First-principles data

At the hybrid DFT (HSE06) level, the (11-20) facet of Pd$_{2}$AsTe (P-6m2) (9.9 Å thick film) shows a calculated band gap of 0.00 eV.

At the DFT-PBEsol level, V$_{Nb}^{0}$ (site 4 of 5) in SnNb$_{14}$Ta (P4/mmm) (32-atom cell, chemical potentials of the pure elements) shows a defect formation energy of 2.46 eV.